Computed values

## triclinic K2ZnPu3O12 (space group P-1, No. 2)
r2SCAN+U results
electrons per atom (filled shells, Pu 5f): 4.7
band centre from the valence band top (filled shells, Pu 5f): -2.11 eV
electrons per atom (filled shells, O 2p): 4.5
band centre from the valence band top (filled shells, O 2p): -2.57 eV

## monoclinic Na2SnSe3 (space group C2/m, No. 12)
r2SCAN+rVV10 results
electrons per atom (filled shells, Sn 5s): 1.2
band centre from the valence band top (filled shells, Sn 5s): -7.21 eV
electrons per atom (filled shells, Sn 5p): 2.0
electrons per atom (filled shells, Se 4p): 4.8
band centre from the valence band top (filled shells, Se 4p): -1.53 eV

## monoclinic RbKAgF6 (space group Cm, No. 8)
DFT-r2SCAN results
electrons per atom (filled shells, Rb 4p): 6.0
band centre from the valence band top (filled shells, Rb 4p): -7.43 eV
electrons per atom (filled shells, K 3p): 6.0
band centre from the valence band top (filled shells, K 3p): -10.48 eV
electrons per atom (filled shells, Ag 4d): 8.6
band centre from the valence band top (filled shells, Ag 4d): -4.90 eV

## cubic TiFeIrSn (space group F-43m, No. 216)
DFT-r2SCAN results
electrons per atom (filled shells, Ti 3d): 2.9
band centre from the Fermi level (filled shells, Ti 3d): -2.36 eV
electrons per atom (filled shells, Fe 3d): 6.9
band centre from the Fermi level (filled shells, Fe 3d): -1.92 eV
electrons per atom (filled shells, Ir 5d): 8.1
band centre from the Fermi level (filled shells, Ir 5d): -3.39 eV

## cubic BaSr7 (space group Fm-3m, No. 225)
DFT-r2SCAN results
electrons per atom (filled shells, Ba 5p): 6.0
band centre from the Fermi level (filled shells, Ba 5p): -14.60 eV

## rhombohedral Sc4PtCu2Ag (space group R-3m, No. 166)
DFT-r2SCAN results
electrons per atom (filled shells, Sc 3d): 1.9
band centre from the Fermi level (filled shells, Sc 3d): -2.11 eV
electrons per atom (filled shells, Pt 5d): 9.0
band centre from the Fermi level (filled shells, Pt 5d): -4.00 eV
electrons per atom (filled shells, Cu 3d): 9.7
band centre from the Fermi level (filled shells, Cu 3d): -3.16 eV

## cubic Rb2LiGdF6 (space group Fm-3m, No. 225)
DFT-r2SCAN results
electrons per atom (filled shells, Rb 4p): 5.9
band centre from the valence band top (filled shells, Rb 4p): -7.53 eV
electrons per atom (filled shells, Gd 5d): 1.1
band centre from the valence band top (filled shells, Gd 5d): -2.10 eV
electrons per atom (filled shells, Gd 4f): 7.1
band centre from the valence band top (filled shells, Gd 4f): -0.72 eV

## tetragonal Co4Ni5 (space group I4/mmm, No. 139)
DFT-r2SCAN results
electrons per atom (filled shells, Co 3d): 7.7
band centre from the Fermi level (filled shells, Co 3d): -3.02 eV
electrons per atom (filled shells, Ni 3d): 8.8
band centre from the Fermi level (filled shells, Ni 3d): -2.38 eV

## monoclinic Sn2SiSe4 (space group P2_1/c, No. 14)
r2SCAN+rVV10 results
electrons per atom (filled shells, Sn 5s): 1.9
band centre from the valence band top (filled shells, Sn 5s): -5.52 eV
electrons per atom (filled shells, Sn 5p): 1.7
electrons per atom (filled shells, Si 3p): 2.3
electrons per atom (filled shells, Se 4p): 4.5
band centre from the valence band top (filled shells, Se 4p): -2.75 eV

## monoclinic SrCaMnRuO6 (space group P2_1, No. 4)
r2SCAN+U results
electrons per atom (filled shells, Mn 3d): 4.9
band centre from the Fermi level (filled shells, Mn 3d): -4.43 eV
electrons per atom (filled shells, Ru 4d): 5.6
band centre from the Fermi level (filled shells, Ru 4d): -4.82 eV
electrons per atom (filled shells, O 2p): 5.1
band centre from the Fermi level (filled shells, O 2p): -3.72 eV

## ScCu2Ga2 (space group P4/nmm)
DFT-r2SCAN results
electrons per atom (filled shells, Sc 3d): 1.8
band centre from the Fermi level (filled shells, Sc 3d): -1.74 eV
electrons per atom (filled shells, Cu 3d): 9.7
band centre from the Fermi level (filled shells, Cu 3d): -3.52 eV
electrons per atom (filled shells, Ga 4s): 1.2
band centre from the Fermi level (filled shells, Ga 4s): -6.81 eV

## Sn2TaNbSe4 (space group P-6m2)
DFT-r2SCAN results
electrons per atom (filled shells, Nb 4d): 4.3
band centre from the Fermi level (filled shells, Nb 4d): -2.72 eV
electrons per atom (filled shells, Se 4p): 4.4
band centre from the Fermi level (filled shells, Se 4p): -3.68 eV

## tetragonal CuMnFeO4 (space group P4_122, No. 91)
r2SCAN+U results
electrons per atom (filled shells, Cu 3d): 9.7
band centre from the valence band top (filled shells, Cu 3d): -1.39 eV
electrons per atom (filled shells, Mn 3d): 4.8
band centre from the valence band top (filled shells, Mn 3d): -5.14 eV
electrons per atom (filled shells, Fe 3d): 5.7
band centre from the valence band top (filled shells, Fe 3d): -6.84 eV

## tetragonal SrVCoAs2 (space group I-4m2, No. 119)
DFT-r2SCAN results
electrons per atom (filled shells, V 3d): 4.0
band centre from the Fermi level (filled shells, V 3d): -1.96 eV
electrons per atom (filled shells, Co 3d): 7.8
band centre from the Fermi level (filled shells, Co 3d): -2.33 eV
electrons per atom (filled shells, As 4s): 1.7
band centre from the Fermi level (filled shells, As 4s): -11.44 eV

## Ru2CrGe (space group Fm-3m)
DFT-r2SCAN results
electrons per atom (filled shells, Ge 4p): 2.8
band centre from the valence band top (filled shells, Ge 4p): -5.01 eV

## NiIr2InB (space group P4/mmm)
DFT-r2SCAN results
electrons per atom (filled shells, In 5p): 2.1
band centre from the Fermi level (filled shells, In 5p): -4.32 eV
electrons per atom (filled shells, B 2p): 2.6
band centre from the Fermi level (filled shells, B 2p): -5.49 eV

## Sr2CrF8 (space group C2/m)
r2SCAN+U results
electrons per atom (filled shells, Cr 3d): 3.6
band centre from the valence band top (filled shells, Cr 3d): -3.40 eV
electrons per atom (filled shells, F 2p): 5.6
band centre from the valence band top (filled shells, F 2p): -2.58 eV

## ferroelectric cesium dihydrogen arsenate
DFT-r2SCAN results
electrons per atom (filled shells, Cs 5p): 6.0
band centre from the valence band top (filled shells, Cs 5p): -5.53 eV
electrons per atom (filled shells, H 1s): 0.4
band centre from the valence band top (filled shells, H 1s): -6.33 eV
electrons per atom (filled shells, As 4s): 0.6
band centre from the valence band top (filled shells, As 4s): -8.29 eV

## trigonal LiGeSbF6 (space group P3, No. 143)
r2SCAN+rVV10 results
electrons per atom (filled shells, Sb 5p): 1.2
band centre from the valence band top (filled shells, Sb 5p): -4.34 eV
electrons per atom (filled shells, F 2p): 5.6
band centre from the valence band top (filled shells, F 2p): -3.87 eV

## MnTa3S6 (space group P6322)
DFT-r2SCAN results
electrons per atom (filled shells, Mn 3d): 5.3
band centre from the Fermi level (filled shells, Mn 3d): -3.36 eV
electrons per atom (filled shells, Ta 5d): 4.0
electrons per atom (filled shells, S 3p): 4.5
band centre from the Fermi level (filled shells, S 3p): -4.12 eV

## monoclinic CsI2 (space group C2/m, No. 12)
r2SCAN+rVV10 results
electrons per atom (filled shells, Cs 5p): 6.0
band centre from the valence band top (filled shells, Cs 5p): -7.52 eV
electrons per atom (filled shells, I 5p): 5.4
band centre from the valence band top (filled shells, I 5p): -1.40 eV

## tetragonal Ba2MgIn7 (space group P-4m2, No. 115)
DFT-r2SCAN results
electrons per atom (filled shells, Ba 5p): 6.0
band centre from the Fermi level (filled shells, Ba 5p): -14.19 eV
electrons per atom (filled shells, In 5s): 1.2
band centre from the Fermi level (filled shells, In 5s): -5.78 eV
electrons per atom (filled shells, In 5p): 2.4
band centre from the Fermi level (filled shells, In 5p): -2.67 eV

## V10Ge7 (space group P-31m)
DFT-r2SCAN results
electrons per atom (filled shells, V 3d): 4.0
band centre from the Fermi level (filled shells, V 3d): -2.00 eV
electrons per atom (filled shells, Ge 4s): 1.4
band centre from the Fermi level (filled shells, Ge 4s): -9.68 eV
electrons per atom (filled shells, Ge 4p): 3.1
band centre from the Fermi level (filled shells, Ge 4p): -3.86 eV

## orthorhombic CaPd6Au6 (space group Immm, No. 71)
DFT-r2SCAN results
electrons per atom (filled shells, Pd 4d): 9.4
band centre from the Fermi level (filled shells, Pd 4d): -2.43 eV
electrons per atom (filled shells, Au 5d): 9.8
band centre from the Fermi level (filled shells, Au 5d): -3.91 eV

## monoclinic NaGaWO5 (space group C2/c, No. 15)
DFT-r2SCAN results
electrons per atom (filled shells, Ga 4s): 0.4
band centre from the valence band top (filled shells, Ga 4s): -5.77 eV
electrons per atom (filled shells, Ga 4p): 0.7
band centre from the valence band top (filled shells, Ga 4p): -3.40 eV
electrons per atom (filled shells, W 5d): 3.0
band centre from the valence band top (filled shells, W 5d): -4.21 eV

## BaBAsS4 (space group Pnma)
r2SCAN+rVV10 results
electrons per atom (filled shells, S 3p): 4.7
band centre from the valence band top (filled shells, S 3p): -2.23 eV

## orthorhombic LuRhGe (space group Pnma, No. 62)
DFT-r2SCAN results
electrons per atom (filled shells, Ge 4s): 1.3
band centre from the Fermi level (filled shells, Ge 4s): -9.38 eV
electrons per atom (filled shells, Ge 4p): 2.9
band centre from the Fermi level (filled shells, Ge 4p): -3.38 eV

## tetragonal SrNiGe2Si (space group I4mm, No. 107)
DFT-r2SCAN results
electrons per atom (filled shells, Ni 3d): 8.9
band centre from the Fermi level (filled shells, Ni 3d): -2.20 eV
electrons per atom (filled shells, Ge 4s): 1.6
band centre from the Fermi level (filled shells, Ge 4s): -8.38 eV
electrons per atom (filled shells, Ge 4p): 2.9
band centre from the Fermi level (filled shells, Ge 4p): -3.43 eV

## tetragonal Ti2Pd9In (space group P4/mmm, No. 123)
DFT-r2SCAN results
electrons per atom (filled shells, In 5p): 1.9
band centre from the Fermi level (filled shells, In 5p): -3.77 eV

## TlMnScSe3 (space group Cmcm)
r2SCAN+rVV10 results
electrons per atom (filled shells, Se 4p): 4.8
band centre from the valence band top (filled shells, Se 4p): -2.47 eV

## Hf4InC2S (space group P-6m2)
DFT-r2SCAN results
electrons per atom (filled shells, C 2p): 3.3
band centre from the Fermi level (filled shells, C 2p): -3.84 eV
electrons per atom (filled shells, S 3p): 4.6
band centre from the Fermi level (filled shells, S 3p): -5.50 eV

## monoclinic Y2CuGa (space group P2_1/m, No. 11)
DFT-r2SCAN results
electrons per atom (filled shells, Ga 4p): 2.8
band centre from the Fermi level (filled shells, Ga 4p): -1.65 eV